PET-MAD-S 1.6 (machine-learned potential) predicts that HfSiC2 in P63mc (+1.6% biaxial strain in the (0001) plane) has an E_strained − E_unstrained of 6.631 meV atom⁻¹ and a direction-averaged in-plane stress σ_ip (positive for tension) of 4.936 GPa.
PBE gives GdCuGa2 in Cmmm a ρ of 7.816 g/cm^3, an average nearest-neighbour interatomic distance of 2.613 Å, a lattice parameter a of 4.180 Å, a b-axis lattice constant of 18.00 Å, a lattice parameter c of 4.068 Å and an average distance from the Cu site to its 6 nearest neighbors of 2.554 Å.
PBE0 predicts that Cu2GaInSe4 in I-4 ((001) in-plane biaxial strain of +2.4%, no out-of-plane cell relaxation) (remark: doubtful: it includes the strain energy of another functional's geometry) has an E_strained − E_unstrained of -0.955 meV atom⁻¹.
SevenNet-0 (machine-learned potential) gives PbSi4Ge5 in I-4m2 (remark: without LO-TO splitting) a highest Γ-point phonon frequency of 343 1/cm.